Computed values

When K<sub>2</sub>Ga<sub>2</sub>As<sub>3</sub> (potassium gallium arsenide) [P2<sub>1</sub>/c] (ε_[100] = +0.75%, uniaxial) is calculated with GAM, the harmonic average of the effective mass of holes over crystal directions is 0.402 mₑ. We ran optB88-vdW on cubic perovskite BaTiO<sub>3</sub> (at 8 GPa) (remark: doubtful) and found that its harmonic average of the effective mass of holes over crystal directions is 1.083 mₑ. When KAu<sub>2</sub>PSe<sub>4</sub> [I222] is calculated with DFT (r2SCAN), the harmonic average of the effective mass of holes over crystal directions is 0.578 mₑ. We ran r2SCAN+D3(BJ) on Cs<sub>2</sub>SnCl<sub>5</sub>Br [I4mm] (lattice parameters set to Cs<sub>2</sub>GeCl<sub>5</sub>Br values) (remark: doubtful) and found that its harmonic average of the effective mass of holes over crystal directions is 1.352 mₑ. When In<sub>3</sub>Al<sub>2</sub>P<sub>4</sub>Sb [R3m] is calculated with DFT-PBEsol, the harmonic average of the effective mass of holes over crystal directions is 0.209 mₑ. We ran r2SCAN+D3(BJ) on CH<sub>6</sub>BF<sub>4</sub>N<sub>3</sub> [R3m] (at 1 GPa) (remark: doubtful) and found that its harmonic average of the effective mass of holes over crystal directions is 3.349 mₑ. When KAgO2 [Pmmm] (-3% biaxial strain in the (001) plane) is calculated with DFT-PBEsol (remark: doubtful), the harmonic average of the effective mass of holes over crystal directions is 1.614 mₑ. We ran rVV10 on C<sub>10</sub>H<sub>15</sub>N<sub>3</sub>O<sub>8</sub> [P1] (remark: doubtful) and found that its harmonic average of the effective mass of holes over crystal directions is 5.225 mₑ.